First-principles data

crystal, space group, case, method, remark, result
CoSi2, "Fm-3m, no. 225", "freestanding 1.24 nm (100) film, 9 atomic planes, Si termination on each side, ordered N adsorption on the top surface at 7.1 atoms nm⁻²", r²SCAN, -, height of N above the film's highest atom 0.85 Å; shortest distance from adsorbed N to Si 1.77 Å
NiSi2, "Fm-3m, no. 225", "freestanding 0.62 nm (111) film, 6-atomic-layer slab, Si-terminated on both sides, unrelaxed spacing of 0.78 Å to the subsurface Ni layer, ordered N adlayer of 8 atoms/nm² on the top surface", r²SCAN, the adsorbed layer is unstable against desorbing as molecules, height of N above the film's highest atom 0.68 Å; shortest distance from adsorbed N to Si 1.70 Å; shortest distance from adsorbed N to Ni 1.96 Å
TiSi2, "Fddd, no. 70", "freestanding 0.64 nm (001) film, thickness of 3 atomic layers, top surface covered by an ordered layer of adsorbed nitrogen at 5.1 atoms nm⁻², lattice parameters ordered a < b < c", r²SCAN, -, height of N above the film's highest atom 0.77 Å; shortest distance from adsorbed N to Si 1.74 Å
MoP, "P-6m2, no. 187", "freestanding 0.84 nm (10-10) film, non-symmetric slab, 6 layers of atoms, phosphorus-terminated upper face decorated with ordered nitrogen adatoms at an areal density of 9.7 nm⁻²", r²SCAN, the adsorbed layer is unstable against desorbing as molecules, height of N above the film's highest atom 0.72 Å; shortest distance from adsorbed N to P 1.75 Å
Ta, "Im-3m, no. 229", "freestanding 0.7 nm (110) film, thickness: 3 atomic layers, adsorbate: N (ordered, top side only), coverage: 6.5 atoms/nm²", r²SCAN, -, height of N above the film's highest atom 0.77 Å; shortest distance from adsorbed N to Ta 1.97 Å
CuAl2, "I4/mcm, no. 140", "freestanding 0.57 nm (110) film, 5-atomic-layer slab with two Al-terminated surfaces, each cleaved 1.35 Å above the underlying Al layer, top side carrying an ordered N adlayer of 4.9 × 10¹⁴ atoms/cm²", r²SCAN, -, height of N above the film's highest atom 0.050 Å; shortest distance from adsorbed N to Al 1.81 Å
Mo, "Im-3m, no. 229", "freestanding 0.67 nm (110) film, thickness: 3 atomic layers, adsorbate: N (ordered, top side only), coverage: 7.1 atoms/nm²", r²SCAN, -, height of N above the film's highest atom 1.01 Å; shortest distance from adsorbed N to Mo 1.95 Å
Ir, "Fm-3m, no. 225", "freestanding 0.67 nm (111) film, thickness: 3 atomic layers, adsorbate: N (ordered, top side only), coverage: 7.8 atoms/nm²", r²SCAN, the adsorbed layer is unstable against desorbing as molecules, height of N above the film's highest atom 1.15 Å; shortest distance from adsorbed N to Ir 1.92 Å